First-principles data

Formula & Space group & System & Method & Remark & Lowest q = 0 optical phonon frequency ν_opt (minus sign if imaginary) [1/cm] \\
\hline
BeLiAs & P4/nmm, No. 129 & +2.25% (110) biaxial strain & PBE+D3 & doubtful & 107.8 \\